Simulation summary

cubic K$_{6}$SrI$_{8}$ (No. 225) was studied in r2SCAN+rVV10, where its shortest Sr–I distance equals 3.29 Å and its shortest K–I distance equals 3.49 Å. orthorhombic Ac$_{4}$CoCl$_{5}$ (No. 71) was studied in r2SCAN+rVV10, where its shortest Co–Ac distance equals 2.86 Å and its shortest Ac–Cl distance equals 3.05 Å. monoclinic Ca$_{2}$InSbO$_{6}$ (No. 12) was studied in r2SCAN meta-GGA, where its shortest Sb–O distance equals 1.98 Å, its shortest In–O distance equals 2.13 Å and its shortest Ca–O distance equals 2.31 Å. Within r2SCAN meta-GGA, tyrrellite (CuCo$_{2}$Se$_{4}$) is found to have a shortest Cu–Se distance of 2.36 Å and a shortest Co–Se distance of 2.38 Å. Within r2SCAN+U, tetragonal CaLaCoO$_{4}$ (No. 107) is found to have a shortest Co–O distance of 1.88 Å, a shortest La–O distance of 2.32 Å and a shortest Ca–O distance of 2.36 Å. triclinic SrUO$_{2}$(SeO$_{3}$)$_{2}$ (No. 2) was studied in r2SCAN meta-GGA, where its shortest Se–O distance equals 1.67 Å, its shortest U–O distance equals 1.78 Å and its shortest Sr–O distance equals 2.45 Å. tetragonal Sc$_{2}$CoPt (No. 123) was studied in r2SCAN meta-GGA, where its shortest Sc–Co distance equals 2.75 Å and its shortest Sc–Pt distance equals 2.82 Å. Within r2SCAN meta-GGA, tetragonal NbAu$_{8}$ (No. 139) is found to have a shortest Nb–Au distance of 2.84 Å and a smallest gold–gold separation d$_{min}$ of 2.88 Å. orthorhombic TaV$_{5}$Cr$_{6}$ (No. 65) was studied in r2SCAN meta-GGA, where its shortest V–Cr distance equals 2.53 Å and its shortest Ta–Cr distance equals 2.61 Å. Within r2SCAN meta-GGA, Ca3Au9Zn2 (Immm) is found to have a shortest Au–Zn distance of 2.66 Å, a smallest gold–gold separation d$_{min}$ of 2.70 Å and a shortest Ca–Au distance of 3.12 Å. Within r2SCAN+rVV10, monoclinic BiSn$_{3}$Se$_{6}$ (No. 11) is found to have a shortest Sn–Se distance of 2.70 Å and a shortest Bi–Se distance of 2.81 Å. orthorhombic NaPbCuO$_{4}$ (No. 74) was studied in r2SCAN meta-GGA, where its shortest Cu–O distance equals 1.87 Å, its shortest Pb–O distance equals 2.12 Å and its shortest Na–O distance equals 2.17 Å.